Simulation summary

Formula; Space group; Case; Method; Remark; Change in the rigid work of separation per O atom (from the pure crystal's) [eV]; Peak traction (in rigid separation, estimated at r2SCAN's peak opening) [GPa]; Relative change in the peak traction (from the pure crystal's, estimated at r2SCAN's peak opening) [%]
MoSi2; No. 139; brittle cleavage on a (001) plane containing an interstitial oxygen layer, C11b structure, 2.44 O per nm² or 1 per 4 primitive cells of the plane, charge-neutral cell, cleaved between atomic planes 1.33 Å apart, Si-terminated on both sides; RPBE on rescaled r2SCAN geometries; not checked against measurements; -2.17; 26.9; -16.3